Simulation summary

Calculations on NbZn$_{7}$Se$_{8}$ in No. 8 (dopants on nearby sites) with PET-OMat-S (machine-learned potential) yield a defect–defect interaction energy (negative if attractive) of -0.067 eV.
Calculations on the (11-20) surface of ZrHgS$_{2}$ in No. 166 (film thickness 3.6 Å) with HSE06 yield a ⟨d$_{NN}$⟩ of 2.699 Å, a slab thickness between the outermost nuclei of 2.556 Å and a minimum interatomic distance of 2.402 Å.
With HSE06, we obtain for a $\mathrm{Co_{Hg}}$ center in cinnabar-type HgO (on 1 of 12 sublattice sites) (remark: doubtful: it includes the strain energy of another functional's geometry) a ΔE$_{sub}$ of -2.0 eV.
Calculations on the (100) surface of Nb$_{2}$TiVO$_{8}$ in No. 44 (film thickness 10.0 Å) with PBEsol (remark: doubtful: a label or description may not fit the structure that was computed) yield a theoretical band gap of 0.0 eV.